{"formula": "ferroelectric orthorhombic HfO2", "case": "substitutional La impurity at the Hf site complexed with an interstitial H atom, charge +1, spin 1/2, about C1 symmetry, nucleus: O with 3 Hf at 2.03 to 2.15 Å, 4.54 Å from the atom with the most spin", "xc": "hybrid DFT (HSE06)", "remark": "a lower, rearranged state exists; the electron may be partly the host's own", "net p-electron spin within the atom's projector augmented-wave sphere [electrons]": 0.018}
{"formula": "clean Si(001)-2x1, rebonded SB-stepped", "case": "reaction NH3(g) → NH2* + H* (dissociative adsorption) at the two atoms of the upper terrace's last dimer (bare Si and bare Si), surface cell area 4.73 nm²", "xc": "transition-state theory on rev-vdW-DF2//r²SCAN+rVV10", "remark": "r2SCAN+rVV10 missed its lab check on barriers; the steps were kept buckled, though a level form with spins is lower in some methods", "log10 of the gas-surface reaction rate in s⁻¹ per free site at a reactant gas pressure of 1 Torr and 600 °C": 4.7, "log10 of the gas-surface reaction rate in s⁻¹ per free site at a reactant gas pressure of 1 Torr and 800 °C": 4.3, "log10 of the gas-surface reaction rate in s⁻¹ per free site at a reactant gas pressure of 1 Torr and 1000 °C": 4.1, "log10 of the surface reaction rate constant in s⁻¹, starting from the adsorbed state, at 400 °C": 6.2, "log10 of the surface reaction rate constant in s⁻¹, starting from the adsorbed state, at 600 °C": 7.7, "log10 of the surface reaction rate constant in s⁻¹, starting from the adsorbed state, at 800 °C": 8.6}
{"formula": "O dangling bond with a single Si backbond near the SiO2/Si-strained Si0.5Ge0.5(001) interface", "case": "5.3 Å into the amorphous SiO2 from interface 1, total charge 0, reaction: O-H + H′2 → O-H′ + HH′", "xc": "HISS", "remark": "one path at one site in one model; the reactants have a lower arrangement; the same calculation in HSE06 missed its lab check", "energy of the initial state with respect to a lone neutral passivated site and a free H2 molecule [eV]": 0.12}
{"formula": "Si-N cleavage at SiF2-NH in the silicon nitride ring model SiF2NH(SiH2NH) by HF + H3O⁺ (aq)", "case": "with 3 extra waters treated explicitly, 1 mol L⁻¹ preassembled etchant, via an associative path other than the lowest path identified", "xc": "DLPNO-CCSD(T)/CBS//B3LYP-D4 plus ωB97M-V/SMD solvation", "remark": "this method missed its lab check; a structure keeps a stray imaginary mode; ωB97M-V's Si-N barriers are far below those from measured etch rates", "free energy of activation ΔG_act (25 °C, max. rise from reactants or any prior minimum) [kJ/mol]": 33.2}
{"formula": "GaAl7N8", "sg": "Cm, monoclinic", "case": "substitutional Mg impurity at the Ga site, atomically ordered alloy", "xc": "DD-RSH-CAM", "nearest-neighbour Mg–N distance, charge state +1 [Å]": 1.96, "magnitude of the Mg displacement from its lattice site for defect charge +1 [Å]": 0.10}
{"formula": "bare Cu(111)", "case": "reacted LaCp3 (split into C10H10La (on Cu) and C5H5 (on Cu)), coverage 1.14 per nm²", "xc": "r²SCAN on r²SCAN+rVV10 geometries", "remark": "other products may be lower", "adsorbate-modified work function [eV]": 3.70}
{"formula": "Ge", "case": "N at a substitutional site complexed with Sn at a substitutional site, at the measured lattice, charge 0, C3v symmetry, local vibrational mode: the highest of 2", "xc": "hybrid DFT (HSE06)", "harmonic frequency calculated in the 64-atom host supercell with one k-point [cm⁻¹]": 432}
{"formula": "a-InZnO (In:Zn = 1:1)", "case": "O atom (bonded to 4 In; 2.95 Å from the defect) at an O vacancy holding two H (charge 0; as two H on metals; the missing O was bonded to 2 In and 2 Zn; nearest metals Zn at 2.0 Å, In at 2.1 Å, Zn at 2.5 Å, In at 2.7 Å and In at 3.4 Å)", "xc": "DFT (r2SCAN)", "remark": "not checked against measurements; a learned potential made the glass; the structure isn't a minimum in HSE06; with the core hole its sign may differ", "initial-state contribution to the O 1s binding energy shift from the average over O atoms in the defect-free film [eV]": -0.24, "initial-state O 1s core-level binding energy shift relative to the same atom in the defect-free structure [eV]": -0.06}
{"formula": "a-SiO2 with 4.1 surface OH sites per nm²", "case": "band of the Hf-O stretch of OH bonded to Hf (the higher in wavenumber of 2 such; one mode per cell) at the reacting site after the step O-H* + O-Hf(OH)3* → (O)2Hf(OH)2* + H2O (earlier: HfCl4 binds at O-H and loses Cl as HCl, then H2O replaces the grafted group's Cl with OH, releasing HCl (three times)), 1.5 nm² supercell", "xc": "DFT-PBEsol", "remark": "one small patch, and a learned potential made the glass; the product may have lower forms", "mean length of the bonds involved in the stretch [Å]": 1.902}
{"formula": "bromellite (BeO)", "case": "substitutional Pb impurity at the Be site", "xc": "DFT (r2SCAN)", "nearest-neighbour Pb–O distance, charge state +2 [Å]": 1.99, "magnitude of the Pb displacement from its lattice site for defect charge +2 [Å]": 0.05, "nearest-neighbour Pb–O distance, charge state +1 [Å]": 2.08, "magnitude of the Pb displacement from its lattice site for defect charge +1 [Å]": 0.02, "nearest-neighbour Pb–O distance, charge state 0 [Å]": 2.17, "magnitude of the Pb displacement from its lattice site for defect charge 0 [Å]": 0.09}
{"formula": "Si-Si oxidation in the SiF3-SiH2SiH3 silicon cluster model by H2O2(aq)", "case": "3 extra explicit H2O, [etchant] = 1 M, multistep oxidation pathway", "xc": "ωB97M-V/C-PCM//B3LYP-D4", "remark": "this method missed its lab check", "free energy of activation ΔG_act (25 °C, max. rise from reactants or any prior minimum) [kJ/mol]": 68.8, "log10 of the reaction rate per bond in 1/s from the Eyring equation at 25 °C with 1 M etchant": 0.7}
{"formula": "a 6-atom Mn cluster on monolayer MoTe2", "case": "lowest flat-lying form", "xc": "r²SCAN+rVV10", "minimum Mn-Mn interatomic distance in the cluster [Å]": 2.65, "d_min(Te_surf) [Å]": 2.77, "Σq_Bader over the cluster atoms [e]": 1.78, "Hirshfeld-partitioned net spin moment on the supported cluster [μB]": 0.1, "binding energy of the cluster to the surface, relative to the free cluster in the same frozen geometry (positive if bound) [eV]": 4.04}